DFT results

| Crystal | System | Method | Remark | Result |
|---|---|---|---|---|
| amorphous 10:1:1 indium-gallium-zinc oxide | Zn atom (bonded to 4 O at 1.92 to 2.02 Å), no defects, quench #6 | HSE06 on r²SCAN geometries | such values missed their lab check; a learned potential made the glass | quadrupole coupling C_Q of ⁶⁷Zn -18.4 MHz |
| unsupported (011) nanosheet comprising 8 cationic layers of orthorhombic Pca21-Hf0.5Zr0.5O2 | polar c axis, alternating Hf/Zr planes, 2 × (F⁻ added to the positive face, O → F on the negative face) per 37 Å² surface cell | r²SCAN+rVV10 | not checked against measurements; it may have no barrier to the lower form; only metastable | mean bond length in cation layer 7 (counted from the polarization's positive face) 2.129 Å; mean bond length in cation layer 8 (counted from the polarization's positive face) 2.043 Å |
| fluorinated anatase TiO2(001) carrying 4.7 atop F per square nanometre | etch step HF(g) → F (on 1 Ti) + H (on 1 O), with the surface's Ti-F formed (HF splitting its H-F bond, starting over Ti and O), 1.28 nm² surface cell | r²SCAN+rVV10 | - | zero-point correction to the activation barrier (from the adsorbed state) -0.07 eV; zero-point correction to the transition-state energy (relative to the separated reactants) 0.00 eV; zero-point correction to the adsorption energy before reaction 0.06 eV; zero-point correction to the reaction energy (from the separated reactants to the product) 0.08 eV |
| triply Ge-backbonded Ge dangling-bond defect with additional H close to where GeO2 meets the (110) face of germanium | 0.9 Å deep in Ge, measured from interface 1 | r2SCAN | one site in one model; a lower structure may be missing; not checked against measurements | binding energy (positive if bound) relative to a free H atom (charge 0 before and after) 3.12 eV; binding energy (positive if bound) relative to a free H atom (Fermi level at the VBM of Ge) 3.03 eV; binding energy (positive if bound) relative to a free H atom (Fermi level at mid-gap of Ge) 2.90 eV; binding energy (positive if bound) relative to a free H atom (Fermi level at the CBM of Ge) 2.77 eV |
| the gas-phase oxidative addition Ru(CH3)Cp(CO) + H2O → RuH(CH3)Cp(OH)(CO) | - | ωB97X-D3(BJ) | the path may end in a higher isomer of the product | reaction entropy at 298 K and 1 bar -160.1 J/(mol K); zero-point contribution to the reaction enthalpy 8.9 kJ/mol |
| Pt substituting for one Ni atom at a depth of 3.3 Å in Ni/Si-terminated NiSi(010) | lattice parameters b < a < c | rev-vdW-DF2 | this method missed its lab check on pure metals | substitution energy (Pt taken from solid Pt, Ni returned to ferromagnetic solid Ni) -0.18 eV; segregation energy (from the like site 5.0 Å deep, negative if this site is favored) -0.01 eV |
| polar orthorhombic (Pca21) ZrO2 with Al on 12.5% of the cation sites and compensating vacancies on 3.12% of the O sites | (001) film at +2% biaxial strain, one quasi-random Zr28Al4O62 cell, single domain, axis 1 the long one and 3 along the polarization as counted from fluorite | r²SCAN+rVV10 | not checked against measurements; the polar phase is strongly distorted; a more distorted form of the stress-free polar phase is lower | elastic constant C11 190 GPa; elastic constant C22 333 GPa; elastic constant C33 311 GPa; elastic constant C23 117 GPa; elastic constant C13 61 GPa; elastic constant C12 73 GPa |
| CH3CH2I* → CH3CHI* + H* on Ir(111) already carrying 7.8 × 10¹⁴ CO/cm² | surface cell area 1.03 nm² | optB88-vdW//rev-vdW-DF2 | the same calculation in rev-vdW-DF2 missed its lab check on clean surfaces' barriers; the layer rearranges into a higher form than its reference, and a lower one may exist; an adsorbed state may be short-lived; the barrier may be too high, as the path starts above the reactants' lowest state | reverse activation barrier from the separately adsorbed products 1.10 eV |